First-principles data

| formula | space group | functional | result | experiment |
|---|---|---|---|---|
| cubic SnSi$_{7}$C$_{8}$ | F$\bar{4}$3m, cubic | MACE-MPA-0 (machine-learned potential) | formation energy -0.09 eV per atom | - |
| zincblende zinc monoselenide | - | PBEsol | lattice constant a 5.634 Å; density 5.362 g/cm³; mean distance to the nearest neighbour 2.440 Å; mean distance from Se to its 4 nearest neighbours 2.440 Å | a = 5.668 Å (cubic, 300 K), density = 5.26 g/cm³ (300 K) |